With DFT-HSE06, we obtain for the (110) surface of AgCu2Zn3 (space group P4/mmm) (6.0 Å film) an electron work function of 4.45 eV.

Calculations on Ni2GeO4 (space group Fd-3m) with DD-RSH-CAM yield a computed largest energy gap near the Fermi level of 4.595 eV, a computed energy gap between occupied and unoccupied states of 4.595 eV and a maximum spin magnetic moment on a single atom of 1.835 Bohr magnetons. In experiments on it, the ordered moment is 2.2 μB (spinel, for Ni, neutron diffraction).

Calculations on a sheet of Sn3Ge3S4Se8 with DFT-PBEsol yield a CBM depth below vacuum of 5.51 eV.

With rev-vdW-DF2, we obtain for Zr substituting for Ti in Ti2Pd2InGa (space group P-6m2) (1 in 12) (remark: doubtful: it includes the strain energy of another functional's geometry) a substitution energy E_sub of -0.32 eV.

With vdW-DF2, we obtain for the tetragonal YNbO₄ (101) surface (t_film = 4.7 Å) a CBM depth below vacuum of 2.58 eV.

With DFT-PBEsol, we obtain for the USbSe (100) surface (space group P4/nmm, #129) (t_film = 10.2 Å) (remark: doubtful: differences from other cells or methods may come from unequal k-meshes, smearings or other settings) a maximum spin magnetic moment on a single atom of 2.220 Bohr magnetons.

Calculations on the (100) surface of BaI4 (space group P-1) (23.0 Å film) with r2SCAN+D3(BJ)-ATM yield an ionisation energy of 6.25 eV.

With BLYP, we obtain for Au4In2SnSb (space group Pmm2) a N(E) within ~0.4 eV of E_F of 0.438 states/eV per atom.